amorphous InGaZnO4, O vacancy holding one H (charge 0; as H on metal; the missing O was bonded to 1 In, 1 Ga and 1 Zn; nearest metals Ga at 1.8 Å, In at 2.0 Å, Zn at 2.5 Å, Zn at 2.8 Å and Ga at 3.6 Å) by DFT (r2SCAN) (remark: not checked against measurements; a learned potential made the glass; it may ionize in a larger cell; this form is never the stable one in HSE06) → RMS field spread σB of the whole In, Ga and H EPR hyperfine pattern about its center of gravity 585.3 mT, rms EPR linewidth ΔB_rms (whole pattern, In, Ga and H hyperfine structure, top-contributing nucleus left out) 21.0 mT, spin PR (fraction of the ~170-atom supercell) 0.031